r²SCAN+D3(BJ)-ATM predicts that the InAl2BAs4 (11-20) surface (R3m) (9.8 Å thin film) (remark: doubtful: it includes the strain energy of another functional's geometry) has a surface energy of 0.6 J/m2. LDA gives the CaYS2 (110) surface (P4/mmm) (5.5 Å thin film) (remark: doubtful: it includes the strain energy of another functional's geometry) a surface energy of 0.8 J/m2.